Compound	Symmetry	System	Functional	Remark	Result
gaseous [(TaCl5)2]⁻	-	doublet, anion of: tantalum pentachloride dimer	ωB97X-D3(BJ)	-	Ta–Ta interatomic distance 3.822 Å; d_min(Ta–Cl) 2.306 Å
BF3 adsorbed on hydroxylated monoclinic HfO2(-111), with 2.3 terminal OH and 2.3 bridging OH per nm²	-	coverage 0.76 per nm², intact	rev-vdW-DF2//r²SCAN+rVV10	not checked against measurements	adsorption energy E_ads (negative = exothermic) -1.70 eV
non-crystalline InGaZnO4 formed by cooling at 3 kelvin per picosecond	-	O atom (bonded to 2 In and 1 Ga; 2.96 Å from the defect) at an O vacancy holding two H (charge 0; as two H on metals; the missing O was bonded to 2 In and 1 Zn; nearest metals In at 2.0 Å, In at 2.1 Å, Zn at 2.2 Å, Ga at 2.9 Å and Zn at 3.3 Å)	LAK on r²SCAN geometries	such values missed their lab check; a learned potential made the glass	¹⁷O quadrupole coupling C_Q (eQV_zz/h) 4.67 MHz
Ir(100) substrate with a pseudomorphic Pd coating	-	-	GGA-PBEsol	the same calculation in r2SCAN+rVV10 missed its lab check on wetting	energy cost per film atom of growing monolayer 1 from strain-free bulk metal (negative when wetting is favoured) -0.56 eV; per-atom energy of added monolayer 2 with the unstrained bulk metal as zero -0.02 eV; per-atom energy of added monolayer 3 with the unstrained bulk metal as zero 0.06 eV; change in surface energy on adding the first monolayer, relative to the bulk metal -1.23 J m⁻²; cohesive energy per atom of the first monolayer on the substrate, including film–substrate bonding, vs. free atoms (positive = bound) 5.01 eV; subsurface burial energy of the first monolayer, per atom (negative if burial is favored) 0.99 eV
wurtzite GaN	P63mc	Fe replacing Ga (FeGa), ground-state structure at each charge state q	HSE	not checked against measurements	defect relaxation volume for q = 0 1.0 Å3; slope of the defect formation energy versus biaxial strain in the (001) plane (tensile positive) for charge state 0 -22 meV/%; formation energy change per unit tensile strain under [100] uniaxial stress, defect charge 0 -8 meV/%
low quartz (SiO2)	-	complex formed by C replacing O and C replacing Si (CO–CSi), defect charge 0, C1 point symmetry	PBEsol at r²SCAN's lattice	-	length of the defect's C-C bond 1.366 Å; ⟨d(C–O)⟩ over 2 O neighbours of the defect C closest to O 1.335 Å
β-Si3N4(0001) with 6.0 NH2 and 6.0 NH per nm²	-	band of the Si-N stretch of NH bonded to Hf and Si (mixed with the motion of the slab's own bonds; one mode per cell) at the reacting site after the step N-H* + HfCp(NMe2)3 → N-Hf(C5H5)(NMe2)2* + HNMe2, 1.5 nm² cell	r²SCAN+rVV10	such values missed their lab check in r2SCAN+rVV10; the product may have lower forms	vibrational frequency in the harmonic approximation 887 cm^-1
clean Cu(100) slab	-	removal of one surface atom as Cu(g), 1.01 nm² slab cell	rev-vdW-DF2//r²SCAN+rVV10	not checked against measurements; an upper bound	lowest-energy removal cost among the sites examined, any ligands taken off the surface 4.13 eV
LuTl3	Pm-3m	r2SCAN structure	PBEsol + Boltzmann transport with a constant relaxation time	the same calculation in r2SCAN missed its lab check on Hall coefficients for a constant mean free path	normal Hall coefficient at 295 K (low field, negative for n-type conduction) -2.49 ×10⁻¹⁰ m³/C
bare TiC(100)	-	reaction SiMe3(NMe2) → SiMe3* + NMe2* (SiMe3(NMe2) = (dimethylamino)trimethylsilane), 1.21 nm² cell	r²SCAN+rVV10	-	qB(reacting Si, TS) from Bader charge analysis 2.81 e; qB(reacting N, TS) from Bader charge analysis -1.35 e
gaseous InMe2(OH2)	-	name: aquadimethylindium	PBE0-D3(BJ)//ωB97X-D3(BJ)	not checked against measurements	ionization energy without geometry relaxation 6.40 eV; adiabatic ionization energy 5.14 eV; EA (vertical) 0.49 eV; adiabatic electron affinity for forming the anion as weakly bound fragments 1.33 eV; VDE of the anion (dissociated into weakly bound fragments) 1.81 eV
NH2/OH/NH-terminated a-Si2N2O (1.7, 3.4 and 3.4 groups/nm², respectively)	-	etch step (*NH)2(*O)SiF + H2O(g) → (*NH)(*O)SiF(OH) + *NH2 (H2O breaking the Si-N back bond), at the Si initially coordinated to one F (1.59 Å), one O (1.64 Å) and two N (1.69, 1.71 Å), cleavage of its 1.71 Å bond, 1.18 nm² surface cell	HSE06-D3(BJ)//r²SCAN+rVV10	not checked against measurements; one patch of a glass that a learned potential made; one site of one small amorphous model; the surface is metastable, as it has a lower form	adsorption energy E_ads before reaction (negative = exothermic) -0.54 eV
TiO2(101) (anatase, clean surface)	-	ordered monolayer of the carboxylic acid C3H6O2 (R-COOH → RCOO* + H*, R = ethyl, H* on a surface anion), 3.45 molecules/nm², 2 per cell	r²SCAN+rVV10 on rev-vdW-DF2 geometries	this kind of calculation missed its lab check; such changes were mostly too negative	surface-dipole contribution to the work function change on coating (vacuum-level step, no band bending) -1.37 eV
diamond cubic Si	Fd-3m	interstitial C next to interstitial O, charge +1, Cs symmetry, local vibrational mode: the 3rd highest of 4	PBEsol at r²SCAN's lattice	-	harmonic vibrational frequency (64-site supercell, single k-point) 718 cm^-1
gaseous SnS2⁻	-	doublet, anion of: tin disulfide	ωB97X-D3(BJ)	-	Hirshfeld partial charge on tin 0.13 e; Hirshfeld charge per S atom -0.56 e; unpaired spin population on tin from Hirshfeld analysis 0.44; Hirshfeld spin density on each sulfur atom 0.28
α-AlF3(11-20) surface	-	reaction Al(acac)3* → Al vacancy + Al(acac)3(g) at a top Al atom (originally bonded to 5 F), 1.39 nm² slab cell	RPBE//r²SCAN+rVV10	not checked against measurements; a state may be metastable	desorption energy (E_des) of the etch product -0.22 eV